Computed values

compound & symmetry & method & calculated smallest direct gap [eV] \\
\hline
MgCd4O5 & R3m & DFT (r2SCAN) & 0.330 \\